According to DFT-LDA, a two-dimensional crystal of Sc₂S₃ (scandium sesquisulfide) in P3̄m1, trigonal (1 layer) has an electron band mass of 0.85 mₑ. At the r2SCAN meta-GGA level, MgN₆ (magnesium diazide) in Fddd, orthorhombic (remark: doubtful) shows an electron band mass of 3.17 mₑ. At the DFT (PBEsol) level, Ba₂AuO₂I in R3̄m, rhombohedral shows an electron band mass of 0.59 mₑ. At the r²SCAN+D3(BJ) level, BiSbSe₃ in Cm, monoclinic shows an electron band mass of 0.16 mₑ. According to r²SCAN+D3(BJ)-ATM, Bi2Si2O7 in C2/m has an electron band mass of 0.70 mₑ. According to mTASK, YInSe3 in R3m has an electron band mass of 0.25 mₑ. At the SCAN+rVV10 level, Rh₂BiPS₂ in P2₁, monoclinic shows an electron band mass of 0.39 mₑ. At the WC level, Sr₄HfTiO₈ in Cmmm, orthorhombic (remark: doubtful) shows an electron band mass of 0.62 mₑ.